First-principles data

Crystal  Space group  System  Theory  Remark  Result
P63mc GaN containing 1.2×10²¹ cm⁻³ of Te_N substitutional defects (2.78% of N sites)  -  regularly spaced neutral dopants, constrained to the pristine r2SCAN cell, no SO coupling  HSE06 on r²SCAN geometries  this method missed its lab check  Burstein–Moss shift of the undoped host at the same electron concentration in the rigid-band approximation 1.528 eV; electron optical mass (pristine host, rigid-band model, same carrier concentration) 0.446 m_0; unscreened plasmon energy of the undoped host at matched electron density in the rigid-band approximation (RBA) 1.94 eV
clean tungsten (110) surface  -  inhibitor layer of C6H6 (bound by C6H6 → C6H5* + ½ H2), 1.48 nm² of surface per supercell  rev-vdW-DF2//r²SCAN+rVV10  r2SCAN+rVV10 missed its lab check on layers' densities and losses  differential adsorption reaction energy per molecule, 0 → 0.7 molecules/nm² (negative = exothermic) -1.78 eV; differential adsorption reaction energy per molecule, 0.7 → 1.3 molecules/nm² (negative = exothermic) -1.80 eV; differential adsorption reaction energy per molecule, 1.3 → 2 molecules/nm² (negative = exothermic) -1.84 eV; differential adsorption reaction energy per molecule, 2 → 2.7 molecules/nm² (negative = exothermic) -0.74 eV; differential adsorption reaction energy per molecule, 2.7 → 3.4 molecules/nm² (negative = exothermic) 0.49 eV
bare Ru(0001)  -  reaction SiH2(NEt2)2 → C8H21N2Si* + H* (by C-H scission; SiH2(NEt2)2 = bis(diethylamino)silane) at a full inhibitor layer of (dimethylamino)trimethylsilane (bound by SiMe3(NMe2) → SiC5H14N* + ½ H2; 1.9 per nm²), 1.57 nm² cell, gas at 10 Pa  transition-state theory on r²SCAN+rVV10  not checked against measurements; an unconfirmed saddle; the inhibitors move aside, over an unknown barrier; with estimated vibrations  Arrhenius activation energy referenced to the adsorbed state at 250 °C 0.60 eV; log10 of the prefactor of the reaction from the adsorbed state in s⁻¹ at 250 °C 11.4; log k (base 10, k in s⁻¹) for the surface reaction from the adsorbed state at 250 °C 5.7; lg(k$_{rev}$/s⁻¹), T = 250 °C 6.3; decadic logarithm of the reaction probability per incident molecule at 250 °C -9.1
180° domain wall on (110) in ferroelectric orthorhombic Pca2_1 HfO$_2$ with N substituted for O at the wall  -  with the tetragonal pattern reversed and the polar layers in register, charge -1, defect at (0.25, 0.75, 0.25) of the non-polar parent's cell, 3-fold O site, one defect per 73 Å² of wall, wall moving with oxygen crossing the cation plane  HSE06 on r²SCAN+rVV10 geometries  not checked against measurements; depends on the cell's width  E$_b$ of the pristine domain wall (same wall area) 0.308 eV
the reaction CH3CHO* → CH3CO* + H* on Al/Co-terminated CoAl(110)  -  -  rev-vdW-DF2  this method missed its lab check  reaction barrier measured from the adsorbed reactant 0.02 eV; transition-state energy relative to the gas-phase reactant -1.50 eV
clean platinum (111) surface  -  reaction Hf(NMe2)4 → C8H23HfN4* + H* (by C-H scission; Hf(NMe2)4 = tetrakis(dimethylamido)hafnium) at a full inhibitor layer of 3-hexyne (bound by hexyne → C6H9* + ½ H2; 3.0 per nm²), less one molecule per cell,, 1.67 nm² of surface per supercell  r²SCAN+rVV10  not checked against measurements  apparent activation energy relative to the separated reactants -0.63 eV; barrier height measured from the adsorbed state 0.52 eV; inhibitor-induced shift in transition-state energy (inhibited minus uninhibited surface, each at its best site) 2.90 eV; energy change of reaction from isolated reactants to adsorbed products -1.23 eV
bare Ag(111) substrate  -  ordered monolayer of the carboxylic acid C13H26O2 (R-COOH → RCOO* + ½ H2, R = dodecyl), surface density 3.97 molecules per nm², 2 in each cell  optB88-vdW on rev-vdW-DF2 geometries  this kind of calculation missed its lab check; such changes were mostly too negative; noisy by about 0.05 eV  work-function modification Δϕ due to the coating -0.38 eV
ZrO$_2$ + 9.38 at.% Mn (cation basis), orthorhombic Pbca, antipolar, with 4.69% of O sites empty to balance the dopant charge  -  0 GPa, Zr$_{29}$Mn$_3$O$_{61}$ quasirandom supercell, single configuration  r²SCAN+rVV10  not checked against measurements; a more distorted form of the stress-free polar phase is lower  total energy difference with respect to the polar Pca2_1 polymorph -12.7 meV per formula unit
D024 ZrPd3  P63/mmc  r2SCAN structure  r2SCAN  -  G/A (ballistic) across (0001) 0.285 ×10¹⁵ S/m²; G/A (ballistic) across (10$\bar{1}$0) 0.201 ×10¹⁵ S/m²; G/A (ballistic) across (11$\bar{2}$0) 0.198 ×10¹⁵ S/m²; G/A (ballistic) across (10$\bar{1}$1) 0.211 ×10¹⁵ S/m²
AsH$_2$⁻ formation from gaseous AsH$_2$(SiH$_3$) by electron-induced dipolar dissociation with loss of SiH$_3$⁺  -  -  r²SCAN-D4//ωB97X-D3(BJ)  not checked against measurements  thermochemical onset at 0 K 9.80 eV
gaseous W(NO)  -  name: nitrosyltungsten  ωB97X-D3(BJ)  a ground state's spin is unsure  W Hirshfeld charge 0.33 e; Hirshfeld charge on the nitrosyl ligand -0.33 e; net Hirshfeld spin population at the W site 3.70; Hirshfeld spin population on the nitrosyl ligand -0.70
bare CoSi2(111), ending in a Si-Co-Si trilayer  -  reaction Hf(NMe2)4 → C8H23HfN4* + H* (by C-H scission; Hf(NMe2)4 = tetrakis(dimethylamido)hafnium), 1.10 nm² cell  rev-vdW-DF2//r²SCAN+rVV10  r2SCAN+rVV10 missed its lab check on barriers  barrier height measured from the adsorbed state 1.23 eV; apparent activation energy relative to the separated reactants -1.92 eV
a-HfO$_2$ with a surface OH coverage of 6.7 per nm²  -  reaction O-[C4H12NSi]* + Hf(NEtMe)4 → O-Hf(NEtMe)3* + [C4H12NSi]NEtMe (Hf(NEtMe)4 = tetrakis(ethylmethylamido)hafnium) at a full inhibitor layer of bis(dimethylamino)dimethylsilane (bound by SiMe2(NMe2)2 + H* → SiC4H12N* + C2H7N; 1.7 per nm²), 10 Pa gas pressure, 1.19 nm² cell  transition-state theory on HSE06-D3(BJ)//r²SCAN+rVV10  not checked against measurements; a higher saddle may lie on the way; from a constrained structure, not a true saddle; one patch of a glass that a learned potential made; other bonds change too; the true top may be higher; with estimated vibrations  log10 of the net rate per site in s⁻¹ at 150 °C, ignoring competing reactions -17.6; log10 of the net rate per site in s⁻¹ at 250 °C, ignoring competing reactions -15.3; log10 of the net rate per site in s⁻¹ at 350 °C, ignoring competing reactions -13.7
amorphous InGaZnO_x (In/Ga/Zn molar ratio 4/2/3)  -  O atom (bonded to 2 In, 1 Ga and 1 Zn; 2.47 Å from the defect) at an O vacancy (charge 0; the missing O was bonded to 2 In and 2 Zn; nearest metals In at 2.1 Å, Zn at 2.1 Å, Zn at 2.6 Å, In at 3.2 Å and In at 3.5 Å)  r2SCAN  such values missed their lab check; a learned potential made the glass; it may ionize in a larger cell; includes a lasting rearrangement of the glass  ¹⁷O quadrupole coupling C_Q (eQV_zz/h) 2.34 MHz; electric-field-gradient (EFG) asymmetry η 0.37
bare TiN(100) surface  -  reaction RuO4 → RuO3* + O* at a full inhibitor layer of pivalic acid (bound by tBuCOOH → C5H9O2* + ½ H2; 3.9 per nm²), 10 Pa gas pressure, 1.78 nm² cell  transition-state theory on r²SCAN+rVV10  not checked against measurements; each molecule is taken to wait as the bound ion; from a constrained structure, not a true saddle; the reference layer relaxed to a lower form; the top may be a constrained point on the way into the layer; with estimated vibrations  lg(k$_{rev}$/s⁻¹), T = 250 °C -23.0; decadic logarithm of the reaction probability per incident molecule at 250 °C -6.1
amorphous InGaZnO_x (In/Ga/Zn molar ratio 1/1/2)  -  Ga atom (with a share of the trapped electrons; neighbours O at 1.88, 1.92 and 1.92 Å; nearest metal Ga at 2.56 Å; 1.55 Å from the defect) at an O vacancy (charge 0; the missing O was bonded to 1 In and 2 Ga; nearest metals Ga at 1.5 Å, Ga at 1.6 Å, In at 2.3 Å, Zn at 3.1 Å and Ga at 3.4 Å)  r2SCAN  such values missed their lab check; a learned potential made the glass  gallium-71 quadrupolar coupling C_Q -17.8 MHz; electric-field-gradient (EFG) asymmetry η 0.57
Si-rich a-SiN:H with 13 at.% H (Si$_{52}$N$_{56}$H$_{16}$ model)  -  reaction Si-H + H2O → Si-OH + H2 of one molecule with one Si-H bond, at one 1.48 Å bond picked as typical, with the attacked Si bonded to 1 H, 2 N and 1 Si, and the leaving H to 1 Si  transition-state theory on r²SCAN+rVV10  not checked against measurements; the glass is a bond-switching model; no tunnelling or back reaction  log₁₀ A (pre-exponential factor A in s⁻¹, with zero-point correction, 900 °C) 12.5
a-Si$_3$N$_4$ surface bearing 4.3 NH$_2$ groups and 4.3 NH groups per nm²  -  HfCl4 adsorbed on a full inhibitor layer of butanoic acid (bound by nPrCOOH + NH2* → C4H7O2* + NH3; 4.3 per nm²), less one molecule per cell,, 1.16 nm² of surface per supercell  HSE06-D3(BJ)//r²SCAN+rVV10  not checked against measurements; one patch of a glass that a learned potential made; the slab has a lower form  adsorption energy of the intact molecule, negative when bound -1.60 eV
amorphous Al2O3 on amorphous InGaZn4O7  -  In atom (bonded to 5 O at 2.04 to 2.50 Å; 4.6 Å into the amorphous InGaZn4O7 from the interface) in a stack  PBEsol ΔSCF on HSE06 geometries  atoms' shifts narrowly missed their lab check; one small model of the interface  In 3d binding energy shift relative to the average inside the amorphous InGaZn$_4$O$_7$ 0.37 eV; ΔE$_B$(In 3d, initial state) relative to the amorphous InGaZn$_4$O$_7$ interior mean 0.38 eV; electronic relaxation contribution to the In 3d BE shift from the average over interior indium atoms of the amorphous InGaZn$_4$O$_7$ -0.01 eV
the gas-phase reaction ZnH(NMe2) → ZnH2 + MeN=CH2  -  -  transition-state theory on r²SCAN-D4//PBE0-D3(BJ)  not checked against measurements  log10 of the high-pressure-limit unimolecular rate constant k∞ in s⁻¹ at 200 °C -4.1; log10 of the high-pressure-limit unimolecular rate constant k∞ in s⁻¹ at 300 °C -1.0; log10 of the high-pressure-limit unimolecular rate constant k∞ in s⁻¹ at 400 °C 1.2
polar orthorhombic (Pca21) Hf0.5Zr0.5O2 with Ba on 3.12% of the cation sites and compensating vacancies on 1.56% of the O sites  -  (001) film at -3% biaxial strain, one quasi-random Zr16Hf15BaO63 cell  r2SCAN  not checked against measurements  mean static k value at fixed strain 21.8; out-of-plane static relative permittivity of the film, strain-clamped 24.8; average high-frequency dielectric constant ε$_∞$ 4.88; static relative permittivity ε$_r$ along the long axis a at constant strain 19.0; constant-strain static dielectric constant, b-axis component 21.7; static dielectric tensor component ε$_{33}$ at fixed strain, with 3 along the polar axis c 24.8
N on O's site in amorphous InGaZnO4  -  at an O site originally bonded to Ga at 1.84 Å, Ga at 1.88 Å, Zn at 2.03 Å  HISS  a learned potential made the glass; not checked against measurements, and a related check on crystals missed; a single hole may be bound too weakly; one site in one model  (+/0) thermodynamic transition level below the conduction band edge 1.46 eV; (0/-) thermodynamic transition level below the conduction band edge 1.16 eV; (+/0) thermodynamic transition level above the valence band edge 1.99 eV; (0/-) thermodynamic transition level above the valence band edge 2.29 eV
fluorine-on-oxygen substitutional defect in In$_2$O$_3$ (amorphous)  -  in place of an O atom that was bonded to four In atoms at 2.10, 2.18, 2.21 and 2.22 Å  HSE06 (relaxed in HSE06)  a learned potential made the glass; not checked against measurements; one site in one model  reaction energy for filling the oxygen vacancy with ½F$_2$ (charge state +2 → +1, Fermi level at the CBM, negative if favorable) -3.14 eV
surface step CH$_3$OH* + F* → CH$_3$O* + HF* on the (111) face of molybdenum  -  -  harmonic transition-state theory on optB88-vdW//rev-vdW-DF2  the same calculation in rev-vdW-DF2 missed its lab check on barriers  300 °C reverse rate constant per site at unit coverages, log10(k/s⁻¹) 12.3